Calculated properties

r²SCAN-D4 on a saddle from the learned potential OrbMol-v2 predicts that gas-phase ligand exchange between PtF<sub>6</sub> and AlI<sub>3</sub> to form PtF<sub>5</sub>I and AlFI<sub>2</sub> (remark: not checked against measurements; DFT didn't confirm this saddle; strong spin-orbit coupling is left out) has an E(TS) − E(separated reactants), triplet path of -172.4 kJ mol⁻¹.

r²SCAN-D4 on a saddle from the learned potential OrbMol-v2 predicts that the gas-phase ligand exchange Al(C2H5)2(CH3) + Zn(C2H5)2 → Al(C2H5)3 + Zn(C2H5)(CH3) (remark: not checked against measurements; DFT didn't confirm this saddle) has a relative electronic energy ΔE of the singlet TS (separated reactants as zero) of -67.3 kJ mol⁻¹.

PW6B95-D3(BJ) on a saddle from the learned potential OrbMol-v2 gives the gas-phase protolysis PtH2(CH3)Cp + H2 → PtH3Cp + CH4 (remark: not checked against measurements; DFT didn't confirm this saddle) a relative electronic energy ΔE of the singlet TS (separated reactants as zero) of 324.7 kJ mol⁻¹.

PBE0-D3(BJ) on a saddle from the learned potential OrbMol-v2 gives the protonolysis reaction ZrF4 + (CH3)2NNH2 → Zr(CH3N(CH3)NH)F3 + HF in the gas phase (remark: not checked against measurements; DFT didn't confirm this saddle) a relative electronic energy ΔE of the singlet TS (separated reactants as zero) of 19.7 kJ mol⁻¹.

PBE0-D3(BJ) on a saddle from the learned potential OrbMol-v2 predicts that the gas-phase oxidative-addition pathway from Pt(CH<sub>3</sub>)<sub>2</sub>(CO) + Cl<sub>2</sub> to Pt(CH<sub>3</sub>)<sub>2</sub>Cl<sub>2</sub>(CO) (remark: not checked against measurements; DFT didn't confirm this saddle) has a relative electronic energy ΔE of the singlet TS (separated reactants as zero) of 10.3 kJ mol⁻¹.

r²SCAN-D4 on a saddle from the learned potential OrbMol-v2 gives the gas-phase silylation MoCp2Cl2 + SiH4 → Mo(SiH3)Cp2Cl + HCl (remark: not checked against measurements; DFT didn't confirm this saddle) a relative electronic energy ΔE of the singlet TS (separated reactants as zero) of 140.3 kJ mol⁻¹.